{"formula": "PbBi", "sg": "Fm-3m", "xc": "PET-OMat-S (machine-learned potential)", "shear modulus (Hill average) [GPa]": 13.92, "Young's modulus (Hill average) [GPa]": 37.82, "elastic constant C11 [GPa]": 98.30, "elastic constant C12 [GPa]": 17.64, "elastic constant C44 [GPa]": 5.50, "Poisson's ratio (Hill average)": 0.358}
{"formula": "YLaSi2O7", "sg": "C2", "xc": "MACE-MPA-0 (machine-learned potential)", "shear modulus (Hill average) [GPa]": 46.72, "Young's modulus (Hill average) [GPa]": 124.1, "Poisson's ratio (Hill average)": 0.329, "longitudinal speed of sound in a polycrystal [km/s]": 6.568, "transverse speed of sound in a polycrystal [km/s]": 3.319, "elastic Debye temperature [K]": 458.6}
{"formula": "ZnTiCl6", "sg": "R-3", "xc": "PET-MAD-S 1.6 (machine-learned potential)", "shear modulus (Hill average) [GPa]": 21.48, "Young's modulus (Hill average) [GPa]": 52.92, "elastic constant C11 [GPa]": 54.49, "elastic constant C12 [GPa]": 12.63, "elastic constant C13 [GPa]": 22.10, "elastic constant C33 [GPa]": 84.01}
{"formula": "Ruddlesden-Popper Sr2SnO4", "sg": "I4/mmm", "case": "at 4 GPa", "xc": "PET-OMat-S (machine-learned potential)", "shear modulus (Hill average) [GPa]": 68.68, "Young's modulus (Hill average) [GPa]": 175.1, "elastic constant C11 [GPa]": 236.5, "elastic constant C12 [GPa]": 52.78, "elastic constant C13 [GPa]": 84.99, "elastic constant C33 [GPa]": 252.0}